Simulation summary

Crystal & Case & Functional & Remark & Minimum He ion energy to give the threshold recoil [eV] & Minimum Ne ion energy to give the threshold recoil [eV] & Minimum Ar ion energy to give the threshold recoil [eV] & Minimum Kr ion energy to give the threshold recoil [eV] & Minimum Xe ion energy to give the threshold recoil [eV] & Minimum electron energy to give the threshold recoil [keV] \\
\hline
restructured model of amorphous Si3N4 containing NH2 and NH & recoil ejection of H from the surface, outermost H atom with 1 H-N bond to the surface, recoil along the outward surface normal, 1.16 nm² cell, 0 K & r²SCAN molecular dynamics & not checked against measurements; a learned potential made the glass; from the kinematics of one elastic head-on hit from behind, so not a sputtering threshold & 8.67 & 30.8 & 58.1 & 119 & 184 & 2.56 \\
rearranged form of amorphous SiO2 with OH & recoil ejection of H from the surface, outermost H atom with 1 H-O bond to the surface, recoil along the outward surface normal, 1.45 nm² cell, 0 K & r²SCAN molecular dynamics & not checked against measurements; a learned potential made the glass; from the kinematics of one elastic head-on hit from behind, so not a sputtering threshold & 10.7 & 38.0 & 71.7 & 146 & 228 & 3.15 \\
clean (110)-oriented palladium surface & recoil ejection of Pd from the surface, kick along the outward normal to the Pd atom, which has 7 Pd-Pd bonds to the surface and is outermost, 0.86 nm² cell at 0 K & r²SCAN molecular dynamics & this method missed its lab check on differences between elements' cohesive energies; r2SCAN probably overstates the slab's magnetism; from the kinematics of one elastic head-on hit from behind, so not a sputtering threshold & 35.0 & 9.11 & 6.15 & 4.96 & 4.94 & 198 \\
bare TiN(100) + 1.4 F/nm² & recoil ejection of F from the surface, outermost F atom with 1 F-Ti bond to the surface, recoil along the outward surface normal, 0.71 nm² cell, 0 K & r²SCAN molecular dynamics & not checked against measurements; the fragment may still share charge with the slab where its flight was stopped; from the kinematics of one elastic head-on hit from behind, so not a sputtering threshold & 10.8 & 6.21 & 7.10 & 10.3 & 14.0 & 51.1 \\
clean Si(100)-p(2×2) buckled-dimer surface after addition of 6.8 F atoms per nm² & recoil ejection of F from the surface, outermost F atom with 1 F-Si bond to the surface, recoil along the outward surface normal, 1.18 nm² cell, 0 K & r²SCAN molecular dynamics & this method missed its lab check on differences between elements' cohesive energies; from the kinematics of one elastic head-on hit from behind, so not a sputtering threshold & 11.8 & 6.80 & 7.77 & 11.3 & 15.4 & 55.8 \\
bare amorphous HfO2 & recoil ejection of O from the surface, kick along the outward normal to the O atom, which has 2 O-Hf bonds to the surface and is outermost, 1.19 nm² cell at 0 K & r²SCAN molecular dynamics & not checked against measurements; a learned potential made the glass; from the kinematics of one elastic head-on hit from behind, so not a sputtering threshold & 15.9 & 10.3 & 12.5 & 18.9 & 26.3 & 69.5 \\
Si0.5Ge0.5(100)-p(2×2) (clean, buckled dimers) & recoil ejection of Si from the surface, kick along the outward normal to the Si atom, which has 2 Si-Ge and 1 Si-Si bonds to the surface and lies 0.90 Å below the highest atom, 1.22 nm² cell at 0 K & r²SCAN molecular dynamics & not checked against measurements; from the kinematics of one elastic head-on hit from behind, so not a sputtering threshold & 15.0 & 6.72 & 6.75 & 8.70 & 11.3 & 77.8 \\
clean W(110) surface after addition of 1.2 O/nm² & recoil ejection of O from the surface, 0.85 nm² slab at 0 K, outermost O launched along the outward normal, 3 bonds to substrate W & r²SCAN molecular dynamics & this method missed its lab check on differences between elements' cohesive energies; from the kinematics of one elastic head-on hit from behind, so not a sputtering threshold & 11.6 & 7.55 & 9.12 & 13.8 & 19.2 & 51.7 \\